DFT results

crystal; symmetry; theory; E_form [eV/atom]
barium zinc oxysulfide; P6₃mc; MACE-MPA-0+D3(BJ) (machine-learned potential); -1.90
Mg3SOSe; Cc; GGA-PBEsol; -1.66
Pd2AgZn6; P-62m; MACE-MPA-0 (machine-learned potential); -0.24
RbNa2BiBr6; R3; r²SCAN+D3(BJ)-ATM; -1.62
Ti3Cr2Si2C7; R3m; GGA-PBEsol; 0.08
RuCu₃ intermetallic; P6̄m2; vdW-DF-C09; 0.19
Li₂AgPS₄; I4̄2m; MACE-MPA-0 (machine-learned potential); -0.69
Ga₃As₂Sb; P3m1; LDA; -0.23